Calculated properties

We ran r²SCAN+rVV10 on a polar Pca2_1 HfO2(111) slab between the (0001) faces of two ruthenium electrodes shorted together (6 cation planes thick, hcp Ru strained to fit the film, abrupt single-domain model, polarization counted from cubic fluorite, with 1/2 O removed for each outermost cation at its top interface, polarized away from the top interface, at the interface that the polarization points away from) (remark: not checked against measurements) and found that its areal number density of film O to electrode Ru contacts is 6.7 per nm², its minimum distance between O in the film and Ru in the electrode is 2.08 angstrom, its average O(film)–Ru(electrode) contact distance is 2.22 angstrom, its areal number density of film Hf to electrode Ru contacts is 35.7 per nm², its minimum distance between Hf in the film and Ru in the electrode is 2.76 angstrom and its average Hf(film)–Ru(electrode) contact distance is 3.23 angstrom.